Computed values

Task: estimate the AM05 result for a (110) slab of monoclinic La2Fe2P2N (space group No. 12) (10.4 Å film) (remark: doubtful: it includes the strain energy of another functional's geometry).
Answer: surface formation energy 1.6 J/m2

Task: estimate the HISS result for a (11-20) slab of trigonal Ac2S2Te (space group No. 164) (7.3 Å film) (remark: doubtful: it includes the strain energy of another functional's geometry).
Answer: surface formation energy 0.7 J/m2

Q: What does BLYP give for a (101) slab of tetragonal LuAu4 (space group No. 87) (10.5 Å film) (remark: doubtful: it includes the strain energy of another functional's geometry)?
A: The surface formation energy is 0.9 J/m2.

Task: estimate the EAM (force field) result for a (101) slab of MoSi2-type Au2Al (space group No. 139) (12.4 Å film).
Answer: surface formation energy 1.1 J/m2

Q: What does DFT (PBEsol) give for the (100) surface of BaCu2HfSe4 (space group I222) (12.6 Å film)?
A: The surface formation energy is 0.4 J/m2.

Q: What does DFT (PBEsol) give for the (010) surface of HfNb2MoC4 (space group C2/m) (7.9 Å film)?
A: The surface formation energy is 3.3 J/m2.

Q: What does r2SCAN meta-GGA give for a (11-20) slab of trigonal SrLaPt2P2 (space group No. 164) (4.1 Å film)?
A: The surface formation energy is 1.1 J/m2.

Task: estimate the DFT-LDA result for a (110) slab of tetragonal CaHf4Zn5 (space group No. 123) (7.0 Å film) (remark: doubtful: it includes the strain energy of another functional's geometry).
Answer: surface formation energy 1.9 J/m2

Q: What does DFT (PBEsol) give for a (100) slab of tetragonal Cd2SeTe (space group No. 129) (4.2 Å film)?
A: The surface formation energy is 0.3 J/m2.

Q: What does r2SCAN meta-GGA give for a (101) slab of tetragonal Y5PdIn4 (space group No. 123) (13.8 Å film)?
A: The surface formation energy is 1.2 J/m2.

Task: estimate the r2SCAN meta-GGA result for a (11-20) slab of rhombohedral B4PAs2Sb (space group No. 160) (8.5 Å film).
Answer: surface formation energy 1.4 J/m2

Q: What does r2SCAN+rVV10 give for a (110) slab of tetragonal Sc5CoAg4 (space group No. 123) (9.2 Å film)?
A: The surface formation energy is 1.5 J/m2.

Q: What does r2SCAN meta-GGA give for the (100) surface of LaIr2Al2 (space group P4/nmm) (6.4 Å film)?
A: The surface formation energy is 1.6 J/m2.

Task: estimate the r2SCAN+SOC result for a (110) slab of cubic CuPtSb (space group No. 216) (8.6 Å film) (remark: doubtful: it includes the strain energy of another functional's geometry).
Answer: surface formation energy 0.9 J/m2

Q: What does GAM give for the (11-20) surface of La2RhPtP2 (space group P-6m2) (6.2 Å film) (remark: doubtful: it includes the strain energy of another functional's geometry)?
A: The surface formation energy is 1.0 J/m2.

Task: estimate the r2SCAN meta-GGA result for a (001) slab of cubic NiSeS (space group No. 198) (11.3 Å film).
Answer: surface formation energy 0.3 J/m2

Q: What does r2SCAN meta-GGA give for a (010) slab of monoclinic PbCd3S4 (space group No. 8) (8.4 Å film)?
A: The surface formation energy is 0.4 J/m2.

Task: estimate the SevenNet-l3i5+D3(BJ) (machine-learned potential) result for the (110) surface of Mg3MoN4 (space group C2/m) (11.2 Å film).
Answer: surface formation energy 1.8 J/m2

Q: What does r2SCAN+SOC give for the (110) surface of WIr2Al (space group P4/mmm) (6.0 Å film) (remark: doubtful: it includes the strain energy of another functional's geometry)?
A: The surface formation energy is 3.0 J/m2.

Q: What does HSE06 hybrid DFT give for a (010) slab of monoclinic Ba2GeO2S2 (space group No. 11) (12.2 Å film)?
A: The surface formation energy is 0.4 J/m2.

Task: estimate the r2SCAN meta-GGA result for a (100) slab of tetragonal SrCuMnGe2 (space group No. 119) (6.3 Å film) (remark: doubtful: it includes the strain energy of another functional's geometry).
Answer: surface formation energy 1.2 J/m2

Task: estimate the PET-OMat-S (machine-learned potential) result for a (110) slab of tetragonal Y4NbN5 (space group No. 79) (15.8 Å film).
Answer: surface formation energy 1.4 J/m2

Q: What does MACE-MPA-0 (machine-learned potential) give for a (10-10) slab of hexagonal Ta2Ni3Al (space group No. 194) (12.6 Å film)?
A: The surface formation energy is 2.6 J/m2.

Task: estimate the DFT (PBEsol) result for a (100) slab of orthorhombic MgZn2S2Se (space group No. 44) (7.8 Å film).
Answer: surface formation energy 0.5 J/m2